rhombohedral BaCa$_2$Mg$_2$Sn$_2$ [#166], (10-11) slab, 13.0-Å-thick slab / HISS / work function 3.51 eV
tetragonal CaZn$_4$Al$_2$ [#139], Ga$_{\mathrm{Al}}$ center, 1 out of 8 / DFT (LDA) / density of states within about 0.4 eV of the Fermi level 0.389 states/eV per atom
triclinic Y$_6$Pb$_3$GeSi$_4$ [#1] / PET-OMAD-S (machine-learned potential) / elastic Debye temperature 200.4 K
tetragonal YRhAu$_2$ [#123], Lu$_{\mathrm{Y}}$ center, 1 out of 8 / HISS / density of states within about 0.4 eV of the Fermi level 0.142 states/eV per atom
trigonal Ni$_3$Cu$_2$Al [#164], (0001) slab, 18.5-Å-thick slab / DFT-HSE06 / calculated band gap 0.00 eV
Rb2KAs [P63/mmc] / rMS-RPBEl (remark: doubtful: it includes the strain energy of another functional's geometry) / formation energy -0.24 eV per atom
BeHg2Te3 [P3m1] / r2SCAN+D3(BJ)-ATM / formation energy -0.18 eV per atom
orthorhombic HfTi$_2$Ir$_2$PdZnIn$_2$ [#38] / DFT-HSE06 / calculated band gap 0.00 eV
periclase (MgO), Te$_{\mathrm{Mg}}$ center, 1 out of 27 / DFT-HSE06 / mean distance from the doped site to its 6 nearest neighbours 2.347 Å / change in volume per atom 4.396 %
tetragonal Mg$_4$Ga$_2$N [#141], (110) slab, 6.0-Å-thick slab / DFT-PBEsol / surface energy 1.23 J/m²
rhombohedral NbPo$_2$H [#160], nanosheet, 3-layer / rVV10 / calculated band gap 0.58 eV
triclinic Sn$_3$Ge$_2$Si$_2$ [#1], Ge$_{\mathrm{Sn}}^{0}$ center (next to 3 Ge and 1 Sn), 28-atom supercell, referenced to the pure elements / DFT-PBEsol / formation energy 0.01 eV